According to r2SCAN+rVV10, a free-standing (0001) film of 4 cation layers cut from hexagonal (P-3m1) La2O3 (indexed on a 3.9 × 3.9 × 6.1 Å cell, 2×2 cell, with 3 H2O taken up on each face per 53 Å² cell) (remark: not checked against measurements; the film left that phase as it relaxed, and what it became depends on the search; the phase may yet survive in DFT) has a surface excess stress per side of the slab, parallel to the 7.86 Å cell axis (negative if compressive) of 0.09 N/m, a half the slab's total excess 2D stress perpendicular to the 7.86 Å lattice vector (tensile positive) of 0.09 N/m and a magnitude of the excess shear stress per face along the 7.86 Å cell edge of 0.00 N/m.